Simulation summary

InAuS₃ [C2/c] by DFT (PBEsol) -> ⟨dNN⟩ (In site, 5-fold coordination) 2.650 Å
thortveitite-type In₂Ge₂O₇ by DFT (PBE) -> ⟨dNN⟩ (In site, 5-fold coordination) 2.194 Å